Formula  Space group  experiment  Functional  θ_D^el [K]
rock-salt mercuric sulfide  Fm-3m  HgS (phase not stated): Debye temperature 152 K (calorimetric, extrapolated to 0 K)  PET-OMat-S (machine-learned potential)  187.0